Calculated properties

Crystal  Symmetry  Case  Theory  Remark  Result
As3 Bi1 Ir4 S4  R3  -  PET-OMAD-S (machine-learned potential)  -  atomic volume 16.9 A^3/atom
As4 Ca3 Eu1 Ge2  Cm  -  PBEsol  -  atomic volume 23.8 A^3/atom
Pd13 Pt3  Amm2  neutral vacant Pd site (site 4 of 7), supercell size: 32 atoms  r2SCAN  -  mean outward relaxation of the nearest neighbours around the defect -0.049 angstrom; maximum atomic displacement in the host lattice 0.068 angstrom
Ga1 Ti2  I4/mmm  W replacing Ti, 1/18 substitution  HSE06  -  average DOS within approximately ±0.4 eV of the Fermi level 0.476 states/eV per atom
Au1 S2 Tl1  P4/mbm  Ag replacing Au, 1/8 substitution  HSE06  -  theoretical HOMO-LUMO gap 0.154 eV
Au1 Sc1 Sn1  P63mc  (10-10)-oriented surface, slab thickness = 3.9 Å  PBEsol  -  surface energy 1.44 J/m^2
Bi1 Se3 Te4 Y8  R-3m  S replacing Se, 1/6 substitution  PBEsol  -  energy of substitution -0.57 eV
Au1 Cl1 Rb2  R-3m  S replacing Cl, 1/7 substitution  HSE06  -  energy of substitution 3.23 eV
O3-NaCoO2  -  (11-20)-oriented surface, slab thickness = 7.2 Å  PBEsol  doubtful  ionisation energy 3.61 eV
Co1 Mo1 Ti2  P4/mmm  Ni replacing Co, 1/8 substitution  PBEsol+DMFT  -  max. long-lived d moment (PM state) 0.228 Bohr magnetons; largest equal-time local magnetic moment of any d shell 1.733 Bohr magnetons
Hf5 Pd3  P4/mmm  -  MACE-MPA-0 (machine-learned potential)  -  bulk modulus B 144 GPa
La4 O12 Sc1 Y3  P-1  -  PBEsol  -  ρ 6.070 g/cc; nearest-neighbor distance averaged over all atoms 2.214 angstrom; unit-cell parameter a 5.781 angstrom; b lattice parameter 5.981 angstrom; lattice parameter c 8.382 angstrom; avg. distance from Sc to its 6 NNs 2.135 angstrom